At the PBEsol+DMFT level, LaLuCo₂Si₂ (#74) (+1.2% [100] uniaxial strain) shows a long-time d-shell moment in the paramagnet (maximum over sites) of 0.150 μB, a largest instantaneous d-electron local moment of 1.390 μB and an effective mass enhancement of 1.164. At the rMS-RPBEl level, Cs₃AgAuCl₂Br₃ (#107) shows an atomic volume of 41.9 Å³/atom. At the DFT (r2SCAN) level, LaIrH₆ (#166) ((112̄0) plane strained biaxially by +2.4%) shows an out-of-plane strain normal to (112̄0) of -1.186 %. According to DFT (r2SCAN), Al₃B₄N₇ (#160) (under an applied pressure of 10 GPa) has an a of 2.775 Å, a unit-cell edge length c of 47.80 Å, a ρ_calc of 3.474 g/cm3, an avg. NN distance r_NN of 1.604 Å, a shortest bond length from Al to its first coordination sphere of 1.768 Å and a largest Al–ligand distance in the first coordination shell of 1.853 Å. According to DFT (PBEsol), AgCuZnSiSe4 (I-4) has an atomic volume of 22.1 Å³/atom. At the DFT (PBEsol) level, CuCNSe (R3m) shows a polarization-averaged long-wavelength refractive index of 2.240 and an optical birefringence (extraordinary minus ordinary) of 0.441. At the EV93 level, MgZn₇SSe₇ (#156) shows a computed minimum direct band gap of 2.080 eV. At the hybrid DFT (HSE06) level, Ag2ZnSiO4 (Pc) (+1.5% biaxial strain in the (001) plane) shows a softest optical mode frequency at q = 0 (negative if unstable) of 44.95 1/cm. At the hybrid DFT (HSE06) level, beta-thorium tetrachloride shows a computed bandgap energy of 5.39 eV. At the hybrid DFT (HSE06) level, Fe₄Co₅ (#139) (remark: doubtful: it relaxed to a cell whose proportions differ from the given one's by over 8%) shows a DOS within ~0.2 eV of E_F of 0.267 states/eV per atom, a degree of spin polarisation around E_F of -15.76 % and a largest single-site spin moment (m_max) of 3.246 μB. According to hybrid DFT (HSE06), RhSn₂ (#225) has an elastic tensor component C44 of 32.18 GPa, a ν (Hill average) of 0.367, a polycrystalline longitudinal elastic wave velocity v_l of 4.275 km/s, an isotropic aggregate V_S of 1.960 km/s and a Debye characteristic temperature from elastic data of 238.3 K. According to rVV10, Si₂GeSSe₅ (#156) has an E_form of -0.21 eV/atom.